## hexagonal ZrMo2C (space group P63/mmc)
HSE06 hybrid DFT results
calculated bandgap energy: 0.00 eV

## Cu2ZnSiS2Te2 (space group C2)
PBEsol+D3(BJ) results
calculated bandgap energy: 0.86 eV